Computed values

cubic platinum (Fm3̄m, no. 225), Ar–vacancy complex, p(Ar) = 1 bar, vacancies in thermal equilibrium, compound formation neglected by PBEsol on rescaled r2SCAN geometries (remark: not checked against measurements; run without spin, though r2SCAN would give the crystal moments) → log₁₀ c_eq (dissolved Ar atoms per host atom, T = 100 °C) -84.9, log₁₀ c_eq (dissolved Ar atoms per host atom, T = 400 °C) -50.1, log₁₀ c_eq (dissolved Ar atoms per host atom, T = 800 °C) -33.9